[PBE0-D4//rev-vdW-DF2] solid Ti(C5Me5)(C6H13N2)(Me)2 (C6H13N2 has SMILES CCN=C(C)[N-]CC), molecular crystal, space group P212121, 4 formula units per primitive cell, hypothetical packing copied from the Hf analogue (remark: the same calculation in rev-vdW-DF2 missed its lab check on differences between like compounds): static-lattice sublimation energy = 95.9 kJ/mol, subl. enthalpy (298 K, ΔE_static − 2RT approximation) = 91.0 kJ/mol, D4 dispersion contribution to the static sublimation energy = 107.8 kJ/mol
[rev-vdW-DF2] Al(C4H10O)Cl3(s) (C4H10O = CCOCC in SMILES notation), molecular crystal, space group P21/c, Z = 4 in the primitive cell (remark: this method missed its lab check on differences between like compounds; this functional's sublimation energies depend on the pseudopotentials): static-lattice sublimation energy = 99.0 kJ/mol, Δ_subH at 298 K = 94.9 kJ/mol, negative of the intermolecular lattice energy = 105.4 kJ/mol, energy change on relaxing an isolated molecule from its crystal geometry = -6.4 kJ/mol
[rev-vdW-DF2] sublimation of 1/3 mol of solid Ru3(CO)12 to give 1 mol of gaseous RuC4O4, molecular crystal, space group P21/c, Z = 4 in the primitive cell (remark: this method missed its lab check on differences between like compounds; this functional's sublimation energies depend on the pseudopotentials): static-lattice sublimation energy = 157.3 kJ/mol, Δ_subH at 298 K = 151.0 kJ/mol
[PBE0-D4//rev-vdW-DF2] sublimation Zn4(C6H10NO2)4(Me)4(s) → Zn4(C6H10NO2)4(Me)4(g) (C6H10NO2 has SMILES O=C([O-])N1CCCCC1), molecular crystal, space group P42/n, Z = 2 in the primitive cell (remark: the same calculation in rev-vdW-DF2 missed its lab check on differences between like compounds): static-lattice sublimation energy = 176.5 kJ/mol, subl. enthalpy (298 K, ΔE_static − 2RT approximation) = 171.5 kJ/mol, D4 dispersion contribution to the static sublimation energy = 183.0 kJ/mol
[r2SCAN+rVV10//rev-vdW-DF2] solid Ga(Me)3, molecular crystal, space group C2/c, 8 formula units per primitive cell (remark: the same calculation in rev-vdW-DF2 missed its lab check on differences between like compounds): static-lattice sublimation energy = 61.1 kJ/mol, Δ_subH at 298 K = 53.4 kJ/mol
[PBE0-D4//rev-vdW-DF2] solid Ni(tmeda)(C8H4F3O2S)2 (C8H4F3O2S has SMILES O=C(C=C([O-])C(F)(F)F)c1cccs1), molecular crystal, space group P21/c, Z = 4 in the primitive cell (remark: the same calculation in rev-vdW-DF2 missed its lab check on differences between like compounds): static-lattice sublimation energy = 145.4 kJ/mol, subl. enthalpy (298 K, ΔE_static − 2RT approximation) = 140.5 kJ/mol, D4 dispersion contribution to the static sublimation energy = 147.0 kJ/mol
[PBE0-D4//rev-vdW-DF2] solid Zr(C11H19O4)2(OtBu)2 (C11H19O4 has SMILES CC(C)(C)OC(=O)C=C([O-])OC(C)(C)C), molecular crystal, P-1, Z = 4 (primitive cell), ordered model of the disordered structure (remark: the same calculation in rev-vdW-DF2 missed its lab check on differences between like compounds): static-lattice sublimation energy = 133.5 kJ/mol, subl. enthalpy (298 K, ΔE_static − 2RT approximation) = 128.6 kJ/mol, D4 dispersion contribution to the static sublimation energy = 156.1 kJ/mol
[r2SCAN-D4//rev-vdW-DF2] sublimation 1/4 Cu4(C3H5O2)4(s) → CuC3H5O2(g) (C3H5O2 has SMILES CCC(=O)[O-]), molecular crystal, P-1, Z = 2 (primitive cell), ordered model of the disordered structure (remark: the same calculation in rev-vdW-DF2 missed its lab check on differences between like compounds; the crystal's bond lengths may be wrong, to judge by measurements): static-lattice sublimation energy = 298.0 kJ/mol, subl. enthalpy (298 K, ΔE_static − 2RT approximation) = 293.1 kJ/mol
[r2SCAN+rVV10//rev-vdW-DF2] sublimation Ga2(C6H14N3)2(Et)4(s) → Ga2(C6H14N3)2(Et)4(g), P-1 molecular crystal with 1 formula unit in the primitive unit cell (remark: the same calculation in rev-vdW-DF2 missed its lab check on differences between like compounds): static-lattice sublimation energy = 168.5 kJ/mol, subl. enthalpy (298 K, ΔE_static − 2RT approximation) = 163.5 kJ/mol
[rev-vdW-DF2] solid Al2(C5H12N2)(Me)4, molecular crystal, space group P2/c, Z = 2 in the primitive cell (remark: this method missed its lab check on differences between like compounds; this functional's sublimation energies depend on the pseudopotentials): static-lattice sublimation energy = 108.1 kJ/mol, Δ_subH at 298 K = 103.1 kJ/mol, negative of the intermolecular lattice energy = 110.0 kJ/mol, energy change on relaxing an isolated molecule from its crystal geometry = -1.9 kJ/mol
[r2SCAN+rVV10//rev-vdW-DF2] Ga(C7H13N)(N3)H2(s) (C7H13N = C1CN2CCC1CC2 in SMILES notation), molecular crystal, P21/c, Z = 8 (primitive cell), ordered model of the disordered structure (remark: the same calculation in rev-vdW-DF2 missed its lab check on differences between like compounds): static-lattice sublimation energy = 116.1 kJ/mol, subl. enthalpy (298 K, ΔE_static − 2RT approximation) = 111.1 kJ/mol
[r2SCAN+rVV10//rev-vdW-DF2] solid C12H26Br2N2Si (SMILES CC1C(C)N(C(C)(C)C)[Si](Br)(Br)N1C(C)(C)C), molecular crystal, P21/c, Z = 4 (primitive cell), ordered model of the disordered structure (remark: the same calculation in rev-vdW-DF2 missed its lab check on differences between like compounds): static-lattice sublimation energy = 101.5 kJ/mol, subl. enthalpy (298 K, ΔE_static − 2RT approximation) = 96.5 kJ/mol
[r2SCAN+rVV10//rev-vdW-DF2] solid In(iPr-guan)3, molecular crystal, space group P-1, Z = 2 in the primitive cell (remark: the same calculation in rev-vdW-DF2 missed its lab check on differences between like compounds): static-lattice sublimation energy = 160.5 kJ/mol, Δ_subH at 298 K = 156.9 kJ/mol
[r2SCAN-D4//rev-vdW-DF2] solid-state Zr(C5H5)2Cl2, molecular crystal, space group P-1, Z = 4 in the primitive cell (remark: the same calculation in rev-vdW-DF2 missed its lab check on differences between like compounds): static-lattice sublimation energy = 98.5 kJ/mol, Δ_subH at 298 K = 93.2 kJ/mol, D4 dispersion contribution to the static sublimation energy = 50.5 kJ/mol
[r2SCAN-D4//rev-vdW-DF2] solid C3H6Cl6Si3 (SMILES Cl[Si]1(Cl)C[Si](Cl)(Cl)C[Si](Cl)(Cl)C1), molecular crystal, space group P-1, Z = 2 in the primitive cell (remark: the same calculation in rev-vdW-DF2 missed its lab check on differences between like compounds): static-lattice sublimation energy = 90.3 kJ/mol, Δ_subH at 298 K = 85.8 kJ/mol, D4 dispersion contribution to the static sublimation energy = 61.7 kJ/mol
[rev-vdW-DF2] solid C8H12Ge (SMILES C=[CH][Ge]([CH]=C)([CH]=C)[CH]=C), molecular crystal, space group Pbca, 8 formula units per primitive cell, hypothetical packing copied from the Si analogue (remark: this method missed its lab check on differences between like compounds; this functional's sublimation energies depend on the pseudopotentials): static-lattice sublimation energy = 68.1 kJ/mol, subl. enthalpy (298 K, ΔE_static − 2RT approximation) = 63.1 kJ/mol, negative of the intermolecular lattice energy = 70.0 kJ/mol, energy change on relaxing an isolated molecule from its crystal geometry = -1.9 kJ/mol
[PBE0-D4//rev-vdW-DF2] solid Ga(C7H9N)Cl3 (C7H9N has SMILES Cc1cncc(C)c1), molecular crystal, space group P-1, 2 formula units per primitive cell (remark: the same calculation in rev-vdW-DF2 missed its lab check on differences between like compounds): static-lattice sublimation energy = 123.9 kJ/mol, Δ_subH at 298 K = 117.0 kJ/mol, D4 dispersion contribution to the static sublimation energy = 101.7 kJ/mol
[PBE0-D4//rev-vdW-DF2] solid Mo(C8H11N)(CO)3 (C8H11N has SMILES CN(C)c1ccccc1), molecular crystal, space group P-1, 4 formula units per primitive cell, hypothetical packing copied from the Cr analogue (remark: the same calculation in rev-vdW-DF2 missed its lab check on differences between like compounds): static-lattice sublimation energy = 117.9 kJ/mol, subl. enthalpy (298 K, ΔE_static − 2RT approximation) = 113.0 kJ/mol, D4 dispersion contribution to the static sublimation energy = 94.8 kJ/mol
[r2SCAN-D4//rev-vdW-DF2] solid Sn(C5H8NS2)(Me)2Cl (C5H8NS2 has SMILES S=C([S-])N1CCCC1), molecular crystal, space group P-1, Z = 2 in the primitive cell (remark: the same calculation in rev-vdW-DF2 missed its lab check on differences between like compounds): static-lattice sublimation energy = 115.9 kJ/mol, Δ_subH at 298 K = 110.8 kJ/mol, D4 dispersion contribution to the static sublimation energy = 62.5 kJ/mol
[r2SCAN-D4//rev-vdW-DF2] solid Si8H8O12 (SMILES O1[SiH]2O[SiH]3O[SiH]4O[SiH]1O[SiH]1O[SiH](O2)O[SiH](O3)O[SiH](O4)O1), R-3 molecular crystal with 1 formula unit in the primitive unit cell (remark: the same calculation in rev-vdW-DF2 missed its lab check on differences between like compounds): static-lattice sublimation energy = 122.7 kJ/mol, Δ_subH at 298 K = 117.3 kJ/mol, D4 dispersion contribution to the static sublimation energy = 87.8 kJ/mol
[rev-vdW-DF2] the sublimation 2 ZnCl2(s) → Zn2Cl4(g), framework structure, space group Pna21, 4 formula units per primitive cell (remark: this method missed its lab check on differences between like compounds; this functional's sublimation energies depend on the pseudopotentials): static-lattice sublimation energy = 188.9 kJ/mol, Δ_subH at 298 K = 184.0 kJ/mol
[PBE0-D4//rev-vdW-DF2] solid Ru(C12H12) (C12H12 has SMILES c1c[cH-]c(CCc2ccc[cH-]2)c1), molecular crystal, space group Pbca, 8 formula units per primitive cell, hypothetical packing copied from the Fe analogue (remark: the same calculation in rev-vdW-DF2 missed its lab check on differences between like compounds): static-lattice sublimation energy = 83.1 kJ/mol, subl. enthalpy (298 K, ΔE_static − 2RT approximation) = 78.1 kJ/mol, D4 dispersion contribution to the static sublimation energy = 87.1 kJ/mol
[PBE0-D4//rev-vdW-DF2] solid Ga(C5H13N3)H3 (C5H13N3 has SMILES CN(C)C(=N)N(C)C), molecular crystal, space group P21/c, 4 formula units per primitive cell (remark: the same calculation in rev-vdW-DF2 missed its lab check on differences between like compounds): static-lattice sublimation energy = 107.4 kJ/mol, subl. enthalpy (298 K, ΔE_static − 2RT approximation) = 102.5 kJ/mol, D4 dispersion contribution to the static sublimation energy = 74.0 kJ/mol
[PBE0-D4//rev-vdW-DF2] the sublimation 1/2 Al2(C5H10N)2H4(s) → AlC5H12N(g) (C5H10N has SMILES C1CC[N-]CC1), molecular crystal, space group P21/c, 2 formula units per primitive cell (remark: the same calculation in rev-vdW-DF2 missed its lab check on differences between like compounds): static-lattice sublimation energy = 172.8 kJ/mol, Δ_subH at 298 K = 166.4 kJ/mol
[r2SCAN-D4//rev-vdW-DF2] sublimation In2(OtBu)6(s) → In2(OtBu)6(g), molecular crystal, space group P-1, 1 formula unit per primitive cell, an ordered model of a disordered crystal (remark: the same calculation in rev-vdW-DF2 missed its lab check on differences between like compounds): static-lattice sublimation energy = 126.8 kJ/mol, Δ_subH at 298 K = 123.3 kJ/mol, D4 dispersion contribution to the static sublimation energy = 97.2 kJ/mol
[rev-vdW-DF2] solid Ru(C9H11O)(C5H5) (C9H11O has SMILES CCCC([O-])=C1C=CC=C1), molecular crystal, space group P212121, 4 formula units per primitive cell, hypothetical packing copied from the Fe analogue (remark: this method missed its lab check on differences between like compounds; this functional's sublimation energies depend on the pseudopotentials): static-lattice sublimation energy = 116.3 kJ/mol, subl. enthalpy (298 K, ΔE_static − 2RT approximation) = 111.3 kJ/mol, negative of the intermolecular lattice energy = 122.9 kJ/mol, energy change on relaxing an isolated molecule from its crystal geometry = -6.6 kJ/mol
[r2SCAN-D4//rev-vdW-DF2] solid Ti(C10H21N3)(C5H5)2 (C10H21N3 has SMILES CC(C)N=C([N-]C(C)C)[N-]C(C)C), molecular crystal, space group P21/c, Z = 4 in the primitive cell (remark: the same calculation in rev-vdW-DF2 missed its lab check on differences between like compounds; the crystal's bond lengths may be wrong, to judge by measurements): static-lattice sublimation energy = 110.4 kJ/mol, subl. enthalpy (298 K, ΔE_static − 2RT approximation) = 105.4 kJ/mol, D4 dispersion contribution to the static sublimation energy = 76.1 kJ/mol
[r2SCAN-D4//rev-vdW-DF2] sublimation Ga2(C7H17N2)2H4(s) → Ga2(C7H17N2)2H4(g) (C7H17N2 has SMILES CN(C)CC(C)(C)C[NH-]), molecular crystal, space group P21/c, Z = 2 in the primitive cell (remark: the same calculation in rev-vdW-DF2 missed its lab check on differences between like compounds): static-lattice sublimation energy = 123.8 kJ/mol, subl. enthalpy (298 K, ΔE_static − 2RT approximation) = 118.9 kJ/mol, D4 dispersion contribution to the static sublimation energy = 84.5 kJ/mol
[r2SCAN-D4//rev-vdW-DF2] solid Cu4(hmds)2(C7H16N3)2 (C7H16N3 has SMILES CCN(CC)C(=[N-])N(C)C), molecular crystal, space group Pc, 2 formula units per primitive cell (remark: the same calculation in rev-vdW-DF2 missed its lab check on differences between like compounds): static-lattice sublimation energy = 172.0 kJ/mol, subl. enthalpy (298 K, ΔE_static − 2RT approximation) = 167.0 kJ/mol, D4 dispersion contribution to the static sublimation energy = 130.4 kJ/mol
[rev-vdW-DF2] solid Ga(NMe3)H3, molecular crystal, space group R3 (remark: this method missed its lab check on differences between like compounds; this functional's sublimation energies depend on the pseudopotentials): static-lattice sublimation energy = 66.0 kJ/mol, Δ_subH at 298 K = 61.0 kJ/mol, negative of the intermolecular lattice energy = 71.1 kJ/mol, energy change on relaxing an isolated molecule from its crystal geometry = -5.1 kJ/mol
[rev-vdW-DF2] solid CH8BN (SMILES [BH3-][NH2+]C), molecular crystal, orthorhombic, sp. gr. Pnma, 4 f.u. per unit cell (remark: this method missed its lab check on differences between like compounds; this functional's sublimation energies depend on the pseudopotentials): static-lattice sublimation energy = 93.2 kJ/mol, Δ_subH at 298 K = 87.8 kJ/mol, negative of the intermolecular lattice energy = 96.2 kJ/mol, energy change on relaxing an isolated molecule from its crystal geometry = -3.0 kJ/mol
[rev-vdW-DF2] sublimation Zn2(S2CNEt2)2(Et)2(s) → Zn2(S2CNEt2)2(Et)2(g), molecular crystal, space group P21/c, Z = 2 in the primitive cell (remark: this method missed its lab check on differences between like compounds; this functional's sublimation energies depend on the pseudopotentials): static-lattice sublimation energy = 169.9 kJ/mol, Δ_subH at 298 K = 167.0 kJ/mol, negative of the intermolecular lattice energy = 175.9 kJ/mol, energy change on relaxing an isolated molecule from its crystal geometry = -6.1 kJ/mol